Computed values

With DFT-HSE06, we obtain for a neutral cadmium-on-tellurium antisite (Cd$_\text{Te}$) (site 1 of 6) in Cd$_{3}$Hg$_{2}$ZnTe$_{6}$ (Pm) (24-atom simulation cell, with respect to the elemental phases) (remark: doubtful: it includes the strain energy of another functional's geometry) a formation enthalpy of 2.56 eV.
Calculations on Ga$_{2}$Ge$_{2}$O$_{7}$ (P2$_{1}$/c) with DFT-HSE06 yield a computed E$_{gap}$ of 4.56 eV.
With BEEF-vdW, we obtain for a platinum atom occupying an iridium lattice site (Pt$_\text{Ir}$) in RuIr (I4$_{1}$/amd) (substituted fraction x = 1/16) (remark: doubtful) a substitutional energy of 0.13 eV.
Calculations on LaZrCu (Cmcm) with r2SCAN+D3(BJ) yield a heat of formation of -0.03 eV per atom.
With mBEEF, we obtain for HfSi$_{3}$Ge$_{3}$C$_{7}$ (Cm) (remark: doubtful: it includes the strain energy of another functional's geometry) a heat of formation of 0.02 eV per atom.
With DFT-PBEsol, we obtain for In$_{5}$NP$_{2}$Sb$_{2}$ (R3m) a bulk modulus B of 57 GPa.
Calculations on Rh$_{8}$Ni(110) (I4/mmm) (22.5 Å thick) with DFT-r2SCAN yield a mean NN distance of 2.627 Å, a film thickness measured between the outermost atomic centers of 20.59 Å and a minimum atomic pair distance r$_{min}$ of 2.570 Å.
Calculations on Ru$_{4}$Ni(010) (Immm) (7.4 Å thick) with PET-OMat-S (machine-learned potential) yield a surface energy of 2.86 J m-2.
With DFT-r2SCAN, we obtain for HfTi$_{5}$N$_{5}$ (P-1) a lattice constant a of 4.311 Å, a cell length b of 5.259 Å and a lattice parameter c of 6.043 Å.
With DFT-r2SCAN, we obtain for CuHg$_{2}$AlSe$_{4}$ (Pmn2$_{1}$) a volume of 25.3 Å^3/atom.
With SevenNet-0 (machine-learned potential), we obtain for a neutral magnesium-on-gallium antisite (Mg$_\text{Ga}$) (site 1 of 2) in MgGa$_{2}$HfO$_{6}$ (R3) (40-atom simulation cell, with respect to the elemental phases) a formation enthalpy of -0.61 eV.
Calculations on Pt$_{2}$NiZn (I4/mmm) with DFT-r2SCAN yield an electronic density of states near the Fermi level (within about 0.4 eV) of 0.631 states/eV per atom, a spin polarisation near the Fermi level of -58.04 % and a maximum local spin moment of 1.040 μ_B.
With DFT-HSE06, we obtain for a germanium atom occupying a gold lattice site (Ge$_\text{Au}$) in L12-ordered Au$_{3}$Cu (substituted fraction x = 1/24) (remark: doubtful: it includes the strain energy of another functional's geometry) a substitutional energy of 0.49 eV.
Calculations on InSb$_{5}$Se$_{4}$Te$_{5}$ (Cm) with HSE06+D3 yield a computed E$_{gap}$ of 0.55 eV.
Calculations on Ta$_{5}$Pd (P-1) with DFT-PBEsol yield an electronic density of states near the Fermi level (within about 0.4 eV) of 0.769 states/eV per atom.
With HSE06+D3(BJ), we obtain for ordered PtS$_{0.4}$Se$_{1.2}$Te$_{0.4}$ (P1) an electronic density of states near the Fermi level (within about 0.4 eV) of 0.193 states/eV per atom.